We ran MACE-MPA-0 (machine-learned potential) on the (001) surface of TiNi2Cu (Pmmn) (8.7 Å film) and found that its surface formation energy is 2.01 J/m2.
When Si$_5$CGe$_4$ (I-4, no. 82) is calculated with r2SCAN, the electron effective mass is 0.27 m_0.
We ran r2SCAN on the $\mathrm{H_{i}}^{0}$ defect in Ga$_9$ZnMg$_2$ (P4/mmm, no. 123) (24-atom cell) and found that its max. displacement of host atoms is 0.415 angstrom.
When Ca2AgGa6Sn (C222) is calculated with PBEsol, the average DOS within approximately ±0.4 eV of the Fermi level is 0.257 states/eV per atom.
When a (100) slab of CuAuLa$_2$ (Pmn2$_1$, no. 31) (9.3 Å film) is calculated with LDA (remark: doubtful: it includes the strain energy of another functional's geometry), the surface formation energy is 1.09 J/m2.
We ran LDA on a (010) slab of C54 Al$_2$Ru (6.0 Å film) and found that its WF is 4.92 eV.
We ran PBEsol on the $\mathrm{Sb_{Mo}}$ defect (5-fold site) in Mo$_2$TlO$_2$Cl$_7$ (P-1, no. 2) (1 in 8) and found that its total spin magnetic moment of the cell is 7 Bohr magnetons.
We ran r2SCAN on the $\mathrm{Na_{Ca}}$ defect in InCa$_3$O (Pm-3m, no. 221) (16.7% Na) and found that its change in average atomic volume is -0.408 %.
When a (001) slab of PdV (P4/nmm, no. 129) (5.9 Å film) is calculated with BEEF-vdW, the calculated VBM–CBM gap is 0.00 eV.
We ran HSE03 on the $\mathrm{Si_{Ge}}$ defect in Al$_2$AuBaGe (I4mm, no. 107) (1 in 5) and found that its average DOS within approximately ±0.4 eV of the Fermi level is 0.282 states/eV per atom.
We ran PBEsol on a (10-10) slab of CuPt$_2$SrSi$_2$ (P-3m1, no. 164) (3.6 Å film) and found that its average DOS within approximately ±0.2 eV of the Fermi level is 0.575 states/eV per atom.
We ran HSE06 on a (110) slab of Ge$_4$C (C2/m, no. 12) (14.4 Å film) and found that its ionization potential (IP) is 4.52 eV.
We ran r2SCAN on Ga$_2$NP (P1, no. 1) and found that its mean atomic volume is 15.4 A^3/atom.
We ran LDA on the $\mathrm{Vac_{Ir}}^{0}$ defect in Ni$_5$Ir$_4$ (I4/mmm, no. 139) (27-atom cell, Ni-rich) (remark: doubtful: it includes the strain energy of another functional's geometry) and found that its E$_f$ is 2.99 eV.
We ran r2SCAN on SnSi2Ge3 (P21) and found that its unit cell dimension a is 5.745 angstrom, its cell parameter along the b axis is 5.734 angstrom and its c is 9.016 angstrom.
We ran SevenNet-l3i5 (machine-learned potential) on the $\mathrm{Sr_{In}}$ defect in roquesite (InCuS$_2$) (1 in 8) and found that its energy of substitution is -1.92 eV.
We ran vdW-DF-cx on IrSr$_2$N$_2$ (I4/mmm, no. 139) and found that its average DOS within approximately ±0.2 eV of the Fermi level is 0.666 states/eV per atom.
We ran SCAN+rVV10 on the $\mathrm{Va_{N}}^{0}$ defect (next to 2 S) in VS$_2$N$_3$Cl$_2$ (P-1, no. 2) (32-atom cell) and found that its total spin magnetic moment of the cell is 0.999 Bohr magnetons and its maximum local spin moment is 0.930 Bohr magnetons.
When a (100) slab of Al$_5$Mn$_2$V (I4/mmm, no. 139) (9.5 Å film) is calculated with PBEsol, the average nearest-neighbor distance ⟨d$_{NN}$⟩ is 2.557 angstrom, the separation of the film's two opposite outermost atomic planes is 7.833 angstrom and the shortest interatomic distance is 2.491 angstrom.
We ran PBEsol on Li substituting for Cu (next to 10 Cu and 2 In) in Cu7In (Fm-3m) (1 in 28) and found that its energy of substitution is -0.30 eV.
When Sn$_4$Zn$_4$Cu$_8$TeS$_{11}$Se$_4$ (P1, no. 1) is calculated with HISS, the calculated widest band gap in the vicinity of the Fermi level is 1.647 eV and the calculated HOMO-LUMO gap is 1.647 eV.
When a (100)-oriented film of Bi$_2$In$_8$Au (about 8 Å thick (on the ordered crystal's own axes), with Ag for the outermost In) is calculated with HSE06, the calculated VBM–CBM gap is 0.00 eV.
We ran optB88-vdW on a (11-20)-oriented film of SnAuPdSb (about 8 Å thick) and found that its WF is 4.75 eV.
When the (101) surface of V8Pt (I4/mmm) (8.6 Å film) is calculated with MEAM (force field), the surface formation energy is 2.70 J/m2.